| crystal | space group | case | functional | remark | result |
|---|---|---|---|---|---|
| beta-silicon nitride | - | hydrogen interstitial defect complexed with substitutional germanium on the silicon site, charge +1, atom: Si with 4 N at 1.70 to 1.81 Å, 2.2 Å from the defect | r2SCAN ΔSCF | such values missed their lab check; the frozen core may make Si's shifts 10 to 20% too large | Si 2p core-level binding energy shift from the defect-free crystal 0.88 eV; Si 2p BE shift due to initial-state effects, relative to the perfect lattice 0.89 eV; screening contribution to the Si 2p binding-energy shift with respect to the pristine crystal -0.01 eV |
| gas-phase ion-pair formation e⁻ + InMe(NCO) → InMe⁺ + NCO⁻ + e⁻ | - | - | ωB97M-V//ωB97X-D3(BJ) | not checked against measurements | thermochemical reaction threshold ΔE(0 K) 6.50 eV |
| rhodium silicide | #198 | freestanding [100]-oriented nanowire, 1.15 nm in diameter,, 38 atoms per repeat, as Rh19Si19, 300 K, current along the wire | RPBE on rescaled r2SCAN geometries | not checked against measurements | ballistic Landauer conductance 3.90 G₀; ballistic conductance normalised to cross-sectional area 0.283 ×10¹⁵ S/m²; ballistic conductance per unit area normalised by its bulk value 2.77; conductivity relative to bulk at the same constant relaxation time 1.82 |
| isolated neutral In–In diatomic system | - | lowest electronic state found, relative to the separate atoms | scalar-relativistic Hartree-Fock | not checked against measurements | two-body interaction energy at 0.8 Å separation 682.4 eV; two-body interaction energy at 0.9 Å separation 431.6 eV; two-body interaction energy at 1 Å separation 282.1 eV; two-body interaction energy at 1.1 Å separation 187.0 eV; two-body interaction energy at 1.2 Å separation 120.9 eV; two-body interaction energy at 1.3 Å separation 78.33 eV |
| amorphous In2O3 (a-In2O3) | - | O atom (bonded to 5 In at 2.17 to 2.53 Å), defect-free, quenched sample 4 | r2SCAN | such values missed their lab check; a learned potential made the glass | ¹⁷O QCC (C_Q) 2.22 MHz; ηQ 0.61 |
| an adatom of Se on free-standing monolayer 2H-MoSe2 | - | - | rev-vdW-DF2 | not checked against measurements | E_f(q = 0), referenced to bulk Se 1.31 eV; neutral-state formation energy at the Mo-rich chemical potential limit 2.23 eV; neutral-state formation energy at the Se-rich chemical potential limit 1.31 eV |
| clean Si(001)-(2×1) surface with rebonded SB step edges | - | reaction SiH2(g) → SiH2* (addition to dangling bonds; the Si atom bridges the two sites) at two neighbouring rebonded atoms at a step's foot (bare Si and bare Si), 4.73 nm² cell | r2SCAN+rVV10 | this method missed its lab check on barriers; no saddle was found; the steps were kept buckled, though a level form with spins is lower in some methods | activation barrier relative to the start of the reaction pathway 0.00 eV |
| W_6/ML-MoTe2 (ML = monolayer) | - | unreacted with the surface | PBEsol | the same calculation in r2SCAN+rVV10 missed its lab check; rests on an intact structure that is metastable against reacting with the surface | energy of the heaped or upright form less the flat-lying form -3.04 eV |
| an isolated pair of neutral Sr and Pd atoms | - | lowest electronic state found, head-on collision, by centre-of-mass energy | scalar-relativistic MP2 | not checked against measurements | r_min at 1 eV 1.845 Å; r_min at 3 eV 1.753 Å; r_min at 10 eV 1.588 Å; r_min at 30 eV 1.385 Å; r_min at 100 eV 1.135 Å; r_min at 300 eV 0.910 Å |
| SH⁻ formation from In(SH)2 by gas-phase DEA with loss of neutral In(SH) | - | - | r2SCAN-D4//ωB97X-D3(BJ) | not checked against measurements | thermochemical reaction threshold ΔE(0 K) -0.67 eV |
| gas-phase ion-pair formation e⁻ + CH2SiMe3 → CH3Si(CH2)CH3⁺ + CH3⁻ + e⁻ | - | parent molecule: trimethylsilylmethyl radical | r2SCAN-D4//ωB97X-D3(BJ) | not checked against measurements | thermochemical reaction threshold ΔE(0 K) 9.96 eV |
| non-crystalline In–Ga–Zn oxide with [In]:[Ga]:[Zn] = 10:1:1 | - | O atom (bonded to 2 In and 1 Ga; 3.33 Å from the defect) at an O vacancy holding one H (charge -1; as H on metal; the missing O was bonded to 3 In; nearest metals In at 2.1 Å, In at 2.1 Å, In at 3.1 Å, In at 3.6 Å and Ga at 3.7 Å) | HSE06 on r2SCAN geometries | such values missed their lab check; a learned potential made the glass; it may ionize in a larger cell; metals trap two of the electrons, and in HSE06 such forms are almost never as stable as charge +1; includes a lasting rearrangement of the glass | ¹⁷O QCC (C_Q) 5.44 MHz |